Simulation summary

* FrH (space group P6<sub>3</sub>/mmc, #194): r2SCAN with independent particles and HSE06's gap, at long wavelengths IPA birefringence Δn(0) in the static limit 0.010, long-wavelength refractive index (IPA) 1.66
* Zn<sub>4</sub>Sn<sub>2</sub>SeS<sub>3</sub>Cl<sub>8</sub> (space group Pm, #6): r2SCAN+rVV10 with independent particles and HSE06's gap, at long wavelengths IPA birefringence Δn(0) in the static limit 0.112, long-wavelength refractive index (IPA) 2.11
* Ba<sub>3</sub>Lu<sub>4</sub>O<sub>9</sub> (space group R32, #155): r2SCAN with independent particles and HSE06's gap, at long wavelengths IPA birefringence Δn(0) in the static limit 0.036, long-wavelength refractive index (IPA) 1.96
* LaInW<sub>2</sub>O<sub>8</sub> (space group I-4, #82): r2SCAN with independent particles and HSE06's gap, at long wavelengths IPA birefringence Δn(0) in the static limit 0.067, long-wavelength refractive index (IPA) 2.19
* rock-salt MgSe (space group Fm-3m): r2SCAN with independent particles and HSE06's gap, at long wavelengths IPA birefringence Δn(0) in the static limit 0.000, long-wavelength refractive index (IPA) 2.43; vs observed: refractive index = 2.44 (rock salt, at 589 nm)
* Sr<sub>2</sub>AuO<sub>3</sub> (space group C2/m, #12): r2SCAN with independent particles and HSE06's gap, at long wavelengths IPA birefringence Δn(0) in the static limit 1.040, long-wavelength refractive index (IPA) 2.49
* AlWO<sub>4</sub> (space group C2/m, #12): r2SCAN with independent particles and G0W0's gap, at long wavelengths IPA birefringence Δn(0) in the static limit 0.413, long-wavelength refractive index (IPA) 2.26
* LiYVWO6 (space group P21): r2SCAN+U with independent particles and r2SCAN+U's gap, at long wavelengths IPA birefringence Δn(0) in the static limit 0.158, long-wavelength refractive index (IPA) 2.70